We ran r2SCAN on Al4CSO3 (No. 36) and found that its CBM effective mass is 0.35 m₀.
When Pb2Zn2Se3Te (No. 6) is calculated with mBJ, the CBM effective mass is 0.31 m₀.